Computed values

Formula, Case, Method, Remark, Result
"mono-H-terminated Si(111), one H per top-layer Si", "etch step (*Si)3SiH + HF(g) → (*Si)2SiHF + *SiH (HF breaking the Si-Si back bond), 1.15 nm² supercell", r²SCAN+rVV10, not checked against measurements, adsorption energy of the unreacted molecule (negative = exothermic) -0.14 eV; energy of the product relative to the separated reactants -0.32 eV
α-cristobalite SiO2(101) with 4.9 Q3 silanols (single Si-OH) per nm², "reaction Mg-O-H* + Hf(NMe2)4 → Mg-O-Hf(NMe2)3* + HNMe2 (next cycle's ligand exchange; following O-H* + MgCp2 → O-Mg(C5H5)* + CpH and then O-Mg(C5H5)* + H2O → O-Mg(OH)* + CpH; the grafted Mg is bonded to two O and one OH of the surface), 1.63 nm² supercell", RPBE//r²SCAN+rVV10, not checked against measurements; other bonds change too; the reference surface relaxed to a lower form, precursor-state adsorption energy before reaction (negative = bound) 0.24 eV
otherwise H-covered Si(001)-2×1 with rebonded SB steps, "reaction SiHCl3(g) → SiHCl2* + Cl* (dissociative adsorption) at two neighbouring rebonded atoms at a step's foot (bare Ge and bare Ge), 4.73 nm² cell", r²SCAN+rVV10, not checked against measurements, precursor-state adsorption energy before reaction (negative = bound) -0.40 eV; E(product) − E(separated reactants) -1.80 eV